DFT results

We ran r2SCAN meta-GGA on a ruthenium substitutional on zirconium in PZT 50/50 (space group R3m) and found that its nearest-neighbour Ru–O distance, charge state -2 is 2.09 angstrom, its Ru off-site displacement, q = -2 is 0.21 angstrom, its nearest-neighbour Ru–O distance, charge state -4 is 2.10 angstrom and its Ru off-site displacement, q = -4 is 0.74 angstrom.